Computed values

- SnHfSSe₃ [P3m1], -1% biaxial strain in the (0001) plane: MACE-MPA-0+D3(BJ) (machine-learned potential) volume 24.1 Å³ per atom
- Ga₅PAs₄ [R3m]: GFN1-xTB (tight binding) volume 23.7 Å³ per atom
- W2MoSi4Ge2 [C2], -3.6% biaxial strain in the (001) plane: DFT (LDA) volume 13.1 Å³ per atom
- Sn2CTe2 [I4/mmm]: rev-vdW-DF2 volume 23.2 Å³ per atom